{"compound": "polar orthorhombic ZrO₂ (space group 29) with cation-site Sr at 3.12% and compensating O vacancies on 1.56% of the O sublattice", "system": "(111) film, +2% biaxial strain, one Zr₃₁SrO₆₃ SQS, lowest-barrier unconstrained switching path found, 32 f.u.", "method": "r²SCAN", "remark": "not checked against measurements", "switching barrier [meV per formula unit]": 23.6}